DFT results

Crystal	Space group	System	Method	Remark	Result
NH2/NH-terminated amorphous Si3N4 (4.3 NH2/nm², 4.3 NH/nm²)	-	(cyclopentadienyl)tris(dimethylamido)hafnium adsorbed on a full inhibitor layer of acetylacetone (enol) (bound by Hacac + NH2* → C5H7O2* + NH3; 3.4 per nm²), less one molecule per cell,, slab cell with a surface area of 1.16 nm²	r2SCAN+rVV10	not checked against measurements; one patch of a glass that a learned potential made; the slab has a lower form	adsorption energy of the intact molecule, negative when bound -0.91 eV
alpha-quartz silicon(IV) oxide	-	native Si interstitial (Si_i), net magnetization 0 μB (q = +2), 1 μB (q = +1), metastable geometry for q = +1	DD-r2SCAN	-	(+1/+2) double donor level above the valence band 6.46 eV; (+1/+2) double donor level below the conduction band 4.12 eV
TiAl3	I4/mmm	interstitial O, another low site, O next to 1 Ti and 4 Al, 1.83 Å from the nearest ideal Ti site	RPBE on rescaled r2SCAN geometries	not checked against measurements	relative energy E_rel with respect to the site most favoured by r2SCAN (O with 3 Al and 2 Ti neighbours, no zero-point correction) 0.00 eV
indium gallium oxide (amorphous, 2 In per 1 Ga)	-	Ga atom (bonded to 4 O; 2.31 Å from the defect) at interstitial H (charge +1; as a hydroxyl; nearest metals Ga at 2.3 Å, Ga at 2.5 Å, In at 2.7 Å, In at 3.1 Å and In at 3.3 Å)	HSE06 on r2SCAN geometries	such values missed their lab check; a learned potential made the glass; includes a lasting rearrangement of the glass	C_Q (e²qQ/h) of ⁷¹Ga -20.1 MHz